[r²SCAN+rVV10] hydroxylated (0001) surface of α-Al₂O₃ at a bridging OH coverage of 15.3 nm⁻², band of the bend of OH bonded to two Al (mixed with the Al-O stretch of OH bonded to two Al; the 5th highest in wavenumber of 5 such; 2 modes per cell) at the reacting site after the step O-H* + MoCl5 → O-MoCl4* + HCl, computational cell 1.4 nm² in area (remark: such values missed their lab check in r2SCAN+rVV10; the product may have lower forms; less sure, as it couples to atoms that were held): harmonic wavenumber of the band's lowest mode = 711 cm-1, harmonic wavenumber of the band's highest mode = 715 cm-1
[r2SCAN] amorphous In-Ga-Zn oxide (In:Ga:Zn = 4:2:3), In atom (with a share of the trapped electrons; neighbours O at 2.15, 2.16, 2.16, 2.27 and 2.52 Å; nearest metal In at 3.09 Å; 1.73 Å from the defect) at an O vacancy (charge 0; the missing O was bonded to 3 In and 1 Zn; nearest metals In at 1.7 Å, In at 2.1 Å, Zn at 2.4 Å, In at 2.7 Å and Zn at 3.1 Å) (remark: such values missed their lab check, which had only other elements; a learned potential made the glass; it may ionize in a larger cell): quadrupole coupling C_Q of ¹¹⁵In = 128 MHz, field-gradient asymmetry η = 0.72
[HSE06] beta-Si₃N₄, N-on-Si antisite defect, μ_tot(q = -2) = 1 μB, μ_tot(q = -3) = 0 μB: mass-weighted displacement ΔQ between the charge states (-2/-3) = 2.72 amu^½ Å, largest displacement of an atom between the charge states (-2/-3) = 0.50 Å
[ωB97X-D3(BJ)] gaseous ZrCpBr2⁺, singlet, cation of: dibromo(cyclopentadienyl)zirconium: zero-point energy = 2.376 eV
[r2SCAN] (131) twin in C54 TiSi₂, axes ordered a < b < c (remark: not checked against measurements): work of separation = 3.09 J/m²
[PBEsol ΔSCF on r²SCAN+rVV10 geometries] H-terminated Si(100)-(2×1) (one H per dimer atom), F atom (in C2HF3O2; bonded to C; one of 3 alike) of reacted CF3COOH (inserted into a surface Si-Si bond), adsorbed at a surface density of 0.85 × 10¹⁴ per cm² (remark: not checked against measurements; other products may be lower): core-level F 1s binding-energy shift (relative to F bonded to C in gaseous CF3COOH) = -1.87 eV
[LAK on r²SCAN geometries] amorphous 1:3:6 indium-gallium-zinc oxide, O atom (bonded to 2 In, 1 Ga and 1 Zn; 2.80 Å from the defect) at an O vacancy (charge 0; the missing O was bonded to 2 In, 1 Ga and 1 Zn; nearest metals Zn at 1.8 Å, In at 1.8 Å, Ga at 2.3 Å, In at 2.6 Å and Zn at 3.3 Å) (remark: such values missed their lab check; a learned potential made the glass; it may ionize in a larger cell; the sign means little, as η is near 1): quadrupole coupling C_Q of ¹⁷O = 1.75 MHz
[r2SCAN] amorphous 10:1:1 indium-gallium-zinc oxide, Ga atom (bonded to 5 O; 3.23 Å from the defect) at interstitial H (charge -1; as H on metal; nearest metals In at 1.8 Å, In at 2.0 Å, Ga at 3.2 Å, In at 3.3 Å and Zn at 3.5 Å) (remark: not checked against measurements; a learned potential made the glass; usually not the lowest form at this charge; without the cell's charged background, about 0.2 eV higher per unit of positive charge; with the core hole its sign may differ): initial-state Ga 1s binding-energy shift (relative to its element's mean in the defect-free film) = -0.09 eV, initial-state Ga 1s binding-energy shift (relative to the same atom without the defect) = -0.08 eV
[rev-vdW-DF2//r²SCAN+rVV10] amorphous SiO₂ with 4.1 OH/nm², reaction OH* + CF3COOH → O2CCF3* + H2O (surface group's replacement), slab model with a 1.45 nm² lateral cell (remark: not checked against measurements; one patch of a glass that a learned potential made): adsorption energy before reaction (negative if bound) = -0.92 eV, reaction energy (from the separated reactants to the separated products) = 0.10 eV, reaction energy (from the separated reactants to the separated products, at the best site found) = -0.05 eV, reaction energy (from the separated reactants to the adsorbed products, before desorption) = -0.42 eV, desorption energy of the gaseous product = 0.51 eV
[r2SCAN] amorphous InGaZnO4, O atom (neighbours Ga at 1.86 Å (which has 4 O), Zn at 2.03 Å (5 O), In at 2.20 Å (6 O), In at 2.31 Å (6 O); 3.73 Å from the defect) at an O vacancy holding one H (charge +1; as H on metal; the missing O was bonded to 1 In, 2 Ga and 1 Zn; nearest metals Zn at 2.0 Å, Ga at 2.2 Å, In at 2.3 Å, Zn at 3.3 Å and Ga at 3.4 Å) (remark: not checked against measurements; a learned potential made the glass; includes a lasting rearrangement of the glass; without the cell's charged background, about 0.2 eV higher per unit of positive charge; with the core hole its sign may differ): initial-state O 1s binding-energy shift (relative to its element's mean in the defect-free film) = 0.17 eV, initial-state O 1s binding-energy shift (relative to the same atom without the defect) = -0.46 eV
[r²SCAN+rVV10] wurtzite ZnO with Cd on 8.33% of the cation sites, stress-free, one quasi-random Zn44Cd4O48 cell (remark: this method missed its lab check): optical permittivity perpendicular to c = 4.59, optical permittivity along c = 4.64
[r2SCAN] amorphous In-Ga-Zn oxide (In:Ga:Zn = 2:1:2), In atom (bonded to 5 O; 2.51 Å from the defect) at interstitial H (charge +1; as a hydroxyl; nearest metals In at 2.5 Å, In at 2.7 Å, In at 2.8 Å, Zn at 2.8 Å and In at 2.9 Å) (remark: such values missed their lab check, which had only other elements; a learned potential made the glass; includes a lasting rearrangement of the glass): quadrupole coupling C_Q of ¹¹⁵In = 207 MHz, field-gradient asymmetry η = 0.83